Computed values

formula, case, theory, remark, result
a-Ta2O5 (4.7 OH/nm²), "reaction OH* + aniline → NHPh* + H2O, lateral cell area: 1.27 nm²", rev-vdW-DF2//r²SCAN+rVV10, r2SCAN+rVV10 missed its lab check on barriers; one patch of a glass that a learned potential made; the slab has a lower form, activation barrier (from the adsorbed state) 1.34 eV; transition-state energy (relative to the separated reactants) -0.02 eV
"Si(100)-(2×1), with one H on each dimer atom", "reaction Si-H* + SiCl4 → Si-Cl* + SiHCl3, 1.18 nm² cell", ωB97M-V//r²SCAN+rVV10, r2SCAN+rVV10 missed its lab check on barriers, activation barrier (from the adsorbed state) 1.77 eV; transition-state energy (relative to the separated reactants) 1.37 eV
adsorbate-free GaN(10-10), "etch step *NH + HBr(g) → Br (on 1 Ga) + *NH-H (HBr splitting its H-Br bond; once the site has reacted with 1 HBr), periodic slab with a lateral area of 0.99 nm²", r²SCAN+rVV10, not checked against measurements, activation barrier (from the adsorbed state) 0.43 eV; transition-state energy (relative to the separated reactants) -0.10 eV; reverse barrier 1.64 eV
"clean (2×1)-reconstructed Si0.75Ge0.25(001) under −1.0% epitaxial strain, matched to Si", "reaction AsH3(g) → AsH2* + H* (dissociative adsorption) at the two atoms of one dimer (bare Ge and bare Ge), 2.36 nm² slab cell", rev-vdW-DF2//r²SCAN+rVV10, r2SCAN+rVV10 missed its lab check on barriers; one random arrangement of the alloy; the adsorbed state is at another site, activation barrier (from the adsorbed state) 0.87 eV